First-principles data

Compound & System & Functional & Remark & Result \\
\hline
graphite(0001) slab & one impact of a neutral 5 eV Ar atom, incident axis tilted 60° from the surface normal, two top-layer C atoms 1.79 and 1.37 Å off axis, slab T = 0 K, depth from the top host atom (+ below, − above) & r²SCAN molecular dynamics & the total energy wasn't well conserved; one trajectory, not a mean & gain in potential energy (at 1.3 fs) -0.03 eV; gain in potential energy (at 15.6 fs) 0.02 eV; gain in potential energy (at 28.6 fs) 0.17 eV; gain in potential energy (at 41.6 fs) 0.48 eV; gain in potential energy (at 57.2 fs) 0.96 eV; gain in potential energy (at 59.8 fs) 1.00 eV \\
clean Pt(111) & one impact of a neutral 14.3 eV Xe atom, incident axis tilted 45° from the surface normal, two top-layer Pt atoms 1.31 and 1.61 Å off axis, slab T = 0 K, depth from the top host atom (+ below, − above) & r²SCAN molecular dynamics & one trajectory, not a mean & gain in potential energy (at 1.3 fs) -0.07 eV; gain in potential energy (at 16.5 fs) -0.11 eV; gain in potential energy (at 30.6 fs) -0.12 eV; gain in potential energy (at 44.7 fs) 0.01 eV; gain in potential energy (at 59 fs) 0.66 eV; gain in potential energy (at 73.9 fs) 2.25 eV \\
(100)-oriented Si slab with a 2×1 reconstruction and every dimer atom singly terminated by F & one impact of a neutral 15 eV Ar atom, incident along the normal, aimed at a point 0.1 Å from the highest Si atom, on a line that passes 0.59 Å from F 1.5 Å above the top and 0.10 Å from Si at the top, slab at 0 K, depths below the host's highest atom, negative above it & r²SCAN molecular dynamics & one trajectory, not a mean & gain in potential energy (at 59.1 fs) 4.99 eV; gain in potential energy (at 99.9 fs) 7.37 eV; gain in potential energy (at 142.4 fs) 10.24 eV; gain in potential energy (at 184.4 fs) 8.95 eV; gain in potential energy (at 253.4 fs) 7.23 eV; gain in potential energy (at 286.4 fs) 6.60 eV \\
clean Ru(0001) & one impact of a neutral 25 eV Ar atom, perpendicular incidence, nominal impact point 0.1 Å from the midpoint of the top layer's widest interatomic gap, incidence axis 1.46 and 1.58 Å from Ru atoms in that layer, Ts = 0 K, depth zero at the host's topmost atom and increasing into the bulk & r²SCAN molecular dynamics & one trajectory, not a mean & gain in potential energy (at 177.2 fs) 13.60 eV \\
SiO2 (amorphous, 1.4 free OH/nm²) & one impact of a neutral 50 eV Ar atom, incident at 75° from the normal, on a line that passes 1.57 Å from O 0.6 Å below the top and 1.87 Å from O 0.4 Å below the top, slab at 0 K, depths below the host's highest atom, negative above it & r²SCAN molecular dynamics & one trajectory, not a mean; a learned potential made the glass & gain in potential energy (at 0.8 fs) -0.01 eV; gain in potential energy (at 5 fs) -0.01 eV; gain in potential energy (at 9.2 fs) 0.02 eV; gain in potential energy (at 13.4 fs) 0.27 eV; gain in potential energy (at 17.6 fs) 1.62 eV; gain in potential energy (at 21.9 fs) 4.57 eV \\
clean TaC(100) surface & recoil ejection of C from the surface, 9.255 eV C recoil perpendicular to and away from the surface, outermost site, 5 C–Ta surface bonds, cell area 0.79 nm², 0 K, one run & r²SCAN molecular dynamics & - & gain in potential energy (at 51.16 fs) 7.97 eV; gain in potential energy (at 66.25 fs) 8.01 eV \\
clean Mo(110) & one impact of a neutral 5 eV H atom, projectile launched perpendicular to the surface, aimed to miss top-layer molybdenum by 0.87 Å and molybdenum 2.1 Å deep by 0.84 Å, 0 K substrate, depths taken from the highest host atom, negative above it & r²SCAN molecular dynamics & the total energy wasn't well conserved; one trajectory, not a mean; leaves out the loss to the electrons, which may be larger & gain in potential energy (at 9.5 fs) -1.05 eV; gain in potential energy (at 11.5 fs) 0.97 eV; gain in potential energy (at 17.2 fs) -1.19 eV; gain in potential energy (at 22.3 fs) -2.09 eV; gain in potential energy (at 28 fs) -0.49 eV; gain in potential energy (at 34.1 fs) -0.07 eV \\
Cl:Si0.5Ge0.5(100)-2×1 with one terminal Cl on each of the two atoms of every dimer & one impact of a neutral 25 eV Ar atom, incidence ⊥ surface, Cl 1.58 Å off the incident axis at height 1.9 Å, Si 1.82 Å off it at depth 2.5 Å, slab T = 0 K, depth from the top host atom (+ below, − above) & r²SCAN molecular dynamics & the total energy wasn't well conserved; one trajectory, not a mean & gain in potential energy (at 33.3 fs) 6.38 eV; gain in potential energy (at 41.2 fs) 3.81 eV; gain in potential energy (at 85.5 fs) 14.30 eV; gain in potential energy (at 190.2 fs) 14.44 eV; gain in potential energy (at 271.2 fs) 10.57 eV; gain in potential energy (at 352.2 fs) 11.52 eV \\
initially bare TiN(100), then modified (N replaced by 3 Cl: 2.8 per nm²) & recoil ejection of Cl from the surface, 6.832 eV Cl recoil perpendicular to and away from the surface, outermost site, 2 Cl–Ti surface bonds, cell area 0.71 nm², 0 K, one run & r²SCAN molecular dynamics & the fragment may still share charge with the slab where its flight was stopped & gain in potential energy (at 8.76 fs) 0.44 eV; gain in potential energy (at 18.16 fs) 1.17 eV; gain in potential energy (at 26.5 fs) 1.74 eV; gain in potential energy (at 37.27 fs) 2.38 eV; gain in potential energy (at 48.99 fs) 3.01 eV; gain in potential energy (at 61.76 fs) 3.56 eV \\
clean Cu(111) & one impact of a neutral 25 eV F atom, normal impact on a slab at 0 K, aimed 0.1 Å away from the topmost Cu, with a top Cu atom 0.10 Å off the incident axis and another Cu, 2.1 Å deep, 1.36 Å off it, signed depth from the topmost host atom, negative outward & r²SCAN molecular dynamics & the pseudopotentials make the closest collision's repulsion too low; one trajectory, not a mean & gain in potential energy (at 0.5 fs) -1.91 eV; gain in potential energy (at 4.3 fs) -3.15 eV; gain in potential energy (at 8 fs) -2.46 eV; gain in potential energy (at 12.5 fs) 18.70 eV; gain in potential energy (at 15 fs) 2.90 eV; gain in potential energy (at 21.7 fs) -0.82 eV \\
clean W(100) & one impact of a neutral 8 eV He atom, projectile launched perpendicular to the surface, aimed to miss top-layer tungsten by 1.18 Å and tungsten 1.5 Å deep by 1.37 Å, 0 K substrate, depths taken from the highest host atom, negative above it & r²SCAN molecular dynamics & one trajectory, not a mean & gain in potential energy (at 0.7 fs) 0.03 eV; gain in potential energy (at 4 fs) 0.12 eV; gain in potential energy (at 7.3 fs) 0.33 eV; gain in potential energy (at 10.8 fs) 1.00 eV; gain in potential energy (at 14.6 fs) 3.69 eV; gain in potential energy (at 19.1 fs) 3.36 eV \\
uncovered (-111) face of HfO2 in the monoclinic phase & one impact of a neutral 5 eV Cl atom, incident along the normal, aimed at a point 0.1 Å from the highest Hf atom, on a line that passes 1.69 Å from O at the top and 0.10 Å from Hf 0.9 Å below the top, slab at 0 K, depths below the host's highest atom, negative above it & r²SCAN molecular dynamics & one trajectory, not a mean & gain in potential energy (at 72.9 fs) 0.07 eV; gain in potential energy (at 90.2 fs) 1.52 eV; gain in potential energy (at 109.6 fs) 2.03 eV; gain in potential energy (at 151.4 fs) 2.25 eV \\